crystal & symmetry & system & theory & remark & result \\
\hline
SrPb₂SnO & No. 123 & - & WC & doubtful & density of states within about 0.2 eV of the Fermi level 0.222 states/eV per atom \\
PbS & No. 216 & - & PBEsol & - & highest zone-centre vibration of the computed cell 223.8 cm⁻¹ \\
Sn₂SiS₂Se₄ & No. 156 & pressurized to 3 GPa & optB88-vdW & doubtful: the k-points may have missed a band edge, or a crossing of bands & theoretical band gap 0.23 eV \\
PbGe3Si & Imm2 & +3% uniaxial strain along [010] & r2SCAN & - & lowest optical phonon at the zone centre (negative if imaginary) 33.94 cm⁻¹ \\